First-principles data

formula; space group; case; functional; formation energy [eV/atom]
Ta2MoBC; Cmcm; -; r2SCAN; -0.58
RbNa2CoO4; #121; -; PBE; -1.25
Ca2YSbO6; P21/c; -; r2SCAN; -2.94
NiTeO4; I41/a; -; r2SCAN; -1.12
YAgS2; #166; -; PBEsol; -1.33
Na3CuO2; Ibam; no spin; PBE; -1.10
NaTl2InF6; Fm-3m; -; HSE06; -2.40
CuMnO3; #36; -; r2SCAN; -1.37
Tl3ReO5; #186; -; r2SCAN; -1.25
Na4Al3I13; R3m; -; PBE; -0.93
MgSn2F6; #146; -; rev-vdW-DF2; -2.72
PrSeS; #14; -; PBEsol; -1.71